[Pd(OH)2(H2O)4]²⁺ complex in water, octahedral, singlet
functional: ωB97M-V/SMD//B3LYP-D4 with no outer waters
IAO-derived charge on the palladium atom: 1.69 e
average IAO charge per water ligand: 0.25 e
IAO charge per coordinated OH group (avg.): -0.34 e
intrinsic atomic orbital (IAO) charge of the most positive hydrogen: 0.467 e

[Pd(C2H3N3)(H2O)3]²⁺ complex in water, square planar, singlet, ligand bound by 1 ring N, protonated at ring N; ligand, in any protonation state: 1,2,4-triazole
functional: ωB97M-V/SMD//B3LYP-D4 with no outer waters
IAO-derived charge on the palladium atom: 1.04 e
intrinsic atomic orbital charge on the 1,2,4-triazole ligand: 0.38 e
average IAO charge per water ligand: 0.19 e
intrinsic atomic orbital (IAO) charge of the most positive hydrogen: 0.454 e

monocation [Pd(NH3)2(OH)(H2O)]⁺ in water solution, square planar, singlet
functional: ωB97M-V/SMD//B3LYP-D4 with no outer waters
IAO-derived charge on the palladium atom: 0.92 e
mean q_IAO per NH₃ ligand: 0.28 e
IAO fragment charge of the hydroxido ligand: -0.65 e
aqua ligand charge (IAO): 0.16 e
intrinsic atomic orbital (IAO) charge of the most positive hydrogen: 0.443 e